DFT results

With r2SCAN, we obtain for Zn solute at the fcc Ir Σ5 (001) twist grain boundary (on the most open Ir site of the GB, 1 solute/0.74 nm²) (remark: this method missed its lab check) a segregation energy relative to a substitutional site in bulk Ir (negative = favorable segregation) of -0.33 eV.